Simulation summary

## OH-terminated amorphous SiO2 (4.1 OH nm⁻²), reaction O-H* + O-Y(OH)2* → (O)2Y(OH)* + H2O (condensation; following O-H* + YCp3 → O-Y(C5H5)2* + CpH and then O-Y(C5H5)2* + H2O → O-Y(C5H5)(OH)* + CpH and then O-Y(C5H5)(OH)* + H2O → O-Y(OH)2* + CpH; the grafted Y is bonded to two O and one OH of the surface), computational cell spanning 1.45 nm^2
transition-state theory on rev-vdW-DF2//r2SCAN+rVV10 results
remark: not checked against measurements; a surface group had already gained or lost an atom, unlike in the equation; may be largely strain; one patch of a glass that a learned potential made; the products lie above the transition state; the starting fragment isn't quite the equation's; this method's largest rise lies between other states
log₁₀ k from the initial state at 100 °C, with k in s⁻¹: 11.1
log₁₀ k from the initial state at 200 °C, with k in s⁻¹: 11.3
log₁₀ k from the initial state at 300 °C, with k in s⁻¹: 11.4
log₁₀ k from the initial state at 400 °C, with k in s⁻¹: 11.5